{"compound": "amorphous Ga-Zn oxide (Ga:Zn = 5:1)", "system": "O atom (of those within 4 Å) whose 1s level changes most at an O vacancy (charge 0)", "method": "LAK with a full core hole on r2SCAN geometries", "remark": "such values missed their lab check; a learned potential made the glass; some sites include a lasting rearrangement of the glass", "onset of the O K-edge absorption (where the cross-section reaches 0.25 Mb, with 1 eV broadening, calibrated to ZnO's measured peak, mean over the 7 sites where it's bonded to 3 Ga) [eV]": 532.52, "onset of the O K-edge absorption (where the cross-section reaches 0.25 Mb, with 1 eV broadening, calibrated to ZnO's measured peak, mean over the 3 sites where it's bonded to 3 Ga and 1 Zn) [eV]": 532.45, "centroid of the O K-edge absorption (over 528 to 548 eV, with 1 eV broadening, calibrated to ZnO's measured peak, mean over 32 sites) [eV]": 538.71, "centroid of the O K-edge absorption (over 528 to 548 eV, with 1 eV broadening, calibrated to ZnO's measured peak, lowest of 32 sites) [eV]": 538.17, "centroid of the O K-edge absorption (over 528 to 548 eV, with 1 eV broadening, calibrated to ZnO's measured peak, highest of 32 sites) [eV]": 539.17, "scatter (1σ) of the centroid of the O K-edge absorption (over 32 sites) [eV]": 0.26}
{"compound": "a-In–Ga–Zn–O with cation ratio In:Ga:Zn = 2:1:3", "system": "O atom (neighbours Ga at 1.86 Å (which has 4 O), Zn at 1.98 Å (4 O), Zn at 2.06 Å (4 O), In at 2.25 Å (6 O)), defect-free quenched configuration #6, spectral broadening 1 eV, measured ZnO peak used as the energy calibration standard", "method": "r2SCAN with a full core hole", "remark": "such values missed their lab check; a learned potential made the glass", "onset of the O K-edge absorption (where the cross-section reaches 0.25 Mb) [eV]": 532.59, "centroid of the O K-edge absorption (over 528 to 548 eV) [eV]": 538.39, "peak energy of the O K-edge absorption (1st of 3 peaks) [eV]": 535.3, "peak energy of the O K-edge absorption (2nd of 3 peaks) [eV]": 538.4, "peak energy of the O K-edge absorption (3rd of 3 peaks) [eV]": 543.6}